Task: estimate the G0W0@ωB97X-D3(BJ)//ωB97X-D3(BJ) result for gaseous SnH3(NiPr2) (name: (diisopropylamido)trihydridotin) (remark: not checked against measurements).
Answer: electron binding energy of occupied level 20, numbered downward from the highest with degenerate levels taken together 24.9 eV and electron binding energy of occupied level 21, numbered downward from the highest with degenerate levels taken together 27.3 eV

Task: estimate the G0W0@ωB97X-D3(BJ)//ωB97X-D3(BJ) result for gaseous InMe2(dmae) (name: (2-dimethylaminoethoxo)dimethylindium) (remark: not checked against measurements).
Answer: electron binding energy of occupied level 20, numbered downward from the highest with degenerate levels taken together 23.8 eV, electron binding energy of occupied level 21, numbered downward from the highest with degenerate levels taken together 23.9 eV, electron binding energy of occupied level 22, numbered downward from the highest with degenerate levels taken together 28.8 eV and electron binding energy of occupied level 23, numbered downward from the highest with degenerate levels taken together 29.6 eV

Task: estimate the G0W0@ωB97X-D3(BJ)//ωB97X-D3(BJ) result for gaseous Sn(OH)(iPr-amd) (name: (N,N'-diisopropylacetamidinato)(hydroxo)tin) (remark: not checked against measurements).
Answer: electron binding energy of occupied level 20, numbered downward from the highest with degenerate levels taken together 22.5 eV, electron binding energy of occupied level 21, numbered downward from the highest with degenerate levels taken together 23.7 eV, electron binding energy of occupied level 22, numbered downward from the highest with degenerate levels taken together 25.1 eV, electron binding energy of occupied level 23, numbered downward from the highest with degenerate levels taken together 26.9 eV, electron binding energy of occupied level 24, numbered downward from the highest with degenerate levels taken together 28.7 eV and electron binding energy of occupied level 25, numbered downward from the highest with degenerate levels taken together 29.3 eV

Q: What does G0W0@ωB97X-D3(BJ)//ωB97X-D3(BJ) give for gaseous SnCl2(NMe2)2 (name: dichlorobis(dimethylamido)tin) (remark: not checked against measurements)?
A: The electron binding energy of occupied level 20, numbered downward from the highest with degenerate levels taken together is 27.8 eV.